Calculations on HfIn₆La₂Zn₃ [C2/m] with PET-MAD-S 1.6 (machine-learned potential) yield a G_VRH of 26.84 GPa, a modulus of elasticity (Hill average) of 69.27 GPa, a frequency of the highest optical mode at Γ in the computed cell of 166.9 cm⁻¹, an enthalpy of mixing ΔH_mix from the P4/mmm end members HfZnIn₂ and LaZnIn₂ of 15.21 meV/atom, a Poisson's ratio (Voigt–Reuss–Hill average) of 0.290 and a polycrystalline longitudinal sound velocity of 3.379 km s⁻¹.
With MACE-MPA-0 (machine-learned potential), we obtain for Au₃Pt [C2/m] (remark: without LO-TO splitting) a maximum zone-center phonon frequency (no LO-TO splitting) of 148 cm⁻¹.
With HSE, we obtain for CrKO₂ [Cmcm] a frequency of the highest optical mode at Γ in the computed cell of 630.1 cm⁻¹ and a maximum spin magnetic moment on a single atom of 2.638 Bohr magnetons.
Calculations on Cd₂MgO₇Zn₄ [Cm] (+1% biaxial strain in the (001) plane, other dimensions held) with GGA-PBEsol yield a strain energy of 2.356 meV/atom and an average in-plane normal stress (+ tensile, − compressive) of 3.465 GPa.
With PET-OMat-S (machine-learned potential), we obtain for Mo₃Nb₅ [Pmm2] (remark: without LO-TO splitting) a maximum zone-center phonon frequency (no LO-TO splitting) of 250 cm⁻¹.
Calculations on Hf3MoN [Pm-3m] with PBEsol+DMFT yield a maximum long-time d-shell magnetic moment in the paramagnetic phase of 0.138 Bohr magnetons, a largest instantaneous d-shell magnetic moment of 1.809 Bohr magnetons and a quasi-particle mass in units of the bare band mass of 1.063.
Calculations on BaGe₂Rh₂ [I4/mmm] with WC yield an average volume per atom of 20.6 Å^3/atom.
With r²SCAN, we obtain for CN₃Nb₂V₂ [P3m1] a formation energy from the elements of -0.92 eV per atom.
With GGA-PBEsol, we obtain for Ge₂SiSn₅ [Cmm2] (remark: without LO-TO splitting) a maximum zone-center phonon frequency (no LO-TO splitting) of 334 cm⁻¹.
Calculations on Fe₂Hf₃Ni [P4/mmm] with r²SCAN yield an average volume per atom of 15.4 Å^3/atom.
With TASK, we obtain for AgScMnCl6 [P312] (on the lattice of KScMnCl6) a total magnetic moment per atom of 0.56 μB/atom.
With WC, we obtain for In2GaAsSb2 [P3m1] (-0.75% biaxial strain in the (0001) plane) a calculated electronic band gap of 0.00 eV.
With MACE-MPA-0 (machine-learned potential), we obtain for Pd2AgZn [P4/mmm] (remark: without LO-TO splitting) a maximum zone-center phonon frequency (no LO-TO splitting) of 181 cm⁻¹.
Calculations on S [Cmme] (at 1.5 GPa) with HSE06+D3 yield a calculated minimum vertical band gap of 1.601 eV.
Calculations on Zr2WIn [P4/mmm] with PET-OMat-S (machine-learned potential) yield an incompressibility of 115 GPa.
With rVV10, we obtain for CuLa₂Zn [R3m] a density ρ of 6.342 g/cm^3, a mean distance to the closest neighbouring atom of 2.848 Å, a lattice parameter along the a axis of 4.517 Å, a c-axis length of 18.08 Å and an average nearest-neighbor distance at the 6-coordinate La site of 3.125 Å.